DFT results

2H-tungsten diselenide (space group P63/mmc, No. 194), V_{W}–H_{i}, 2H polytype, experimental lattice constants, charge state +1 by r²SCAN (remark: such values missed their lab check, which had only other elements; the ground state's spin is unsure) → initial-state chemical shift of the W 4f binding energy with respect to the defect-free host, averaged over 2 atoms located 3.9 Å from the center of the defect 0.51 eV, initial-state chemical shift of the Se 3d binding energy with respect to the defect-free host, averaged over 2 atoms located 4.1 Å from the center of the defect 0.19 eV, initial-state Se 3d core-level binding energy shift relative to the pristine crystal for an atom 4.3 Å from the defect center -0.33 eV, initial-state Se 3d core-level binding energy shift relative to the pristine crystal for an atom 4.4 Å from the defect center -0.39 eV, initial-state chemical shift of the W 4f binding energy with respect to the defect-free host, averaged over 2 atoms located 4.9 Å from the center of the defect 0.50 eV